First-principles data

With PET-OMat-S+D3(BJ) (machine-learned potential), we obtain for a nanosheet of WS$_2$ (tungsten(IV) sulfide) (remark: without LO-TO splitting) a maximum zone-center phonon frequency (no LO-TO splitting) of 432 cm-1. Calculations on a nanosheet of As$_6$SSe$_4$Te$_4$ (lattice parameters set to Sb$_6$SSe$_4$Te$_4$ values) with LDA (remark: doubtful: a control may not isolate what it is meant to, or may not be quite as described) yield an electron affinity of 4.75 eV.